Simulation summary

Sr2Mg2ZnAu3Ga4 (Cm, no. 8) | PBEsol | energy of formation -0.5 eV/atom
ReAu3Cu (C2/c), -2% biaxial strain in the (100) plane | r2SCAN | density of states within about 0.2 eV of the Fermi level 0.450 states/eV per atom | spin polarisation near the Fermi level 24.19 % | largest spin moment on one atom 1.769 μB
HfTaGe (P4/nmm), at 7.5 GPa | LDA | volume 17 Å³/atom
Y5ScPt3Pd3 (Imm2, no. 44) | r²SCAN+SOC | volume 21 Å³/atom
Lu2Sc6SbAs7 (Imm2, no. 44) | SevenNet-l3i5 (machine-learned potential) (remark: without LO-TO splitting) | top optical phonon 243 cm-1
BaHfSn2O6 (P4mm, no. 99) | PBEsol | energy of formation -2.5 eV/atom
CaCd2SSe2 (Imm2, no. 44) | PBEsol | mean electron mass 0.16 m_e
Mg2PbZnSe4 (Pm) | SCAN | volume 27 Å³/atom
SnGe2Si3N8 (Cc, no. 9) | r2SCAN | energy of formation -0.6 eV/atom
BaMgZn2 (R3m), +2% uniaxial strain along [0001], other dimensions held | r2SCAN | density of states within about 0.2 eV of the Fermi level 0.704 states/eV per atom | mean Fermi velocity 4.209 10⁵ m/s | energy relative to the unstrained cell 1.737 meV/atom | uniaxial stress, positive in tension 0.942 GPa
MgScTi4Ni6 (I4/mmm), -1.6% uniaxial strain along [110] | r2SCAN | density of states within about 0.4 eV of the Fermi level 0.924 states/eV per atom | energy relative to the unstrained cell 1.145 meV/atom | uniaxial stress, positive in tension -1.698 GPa
Zr4V2Ge5 (Ibam, no. 72) | PET-OMat-S (machine-learned potential) | energy of formation -0.7 eV/atom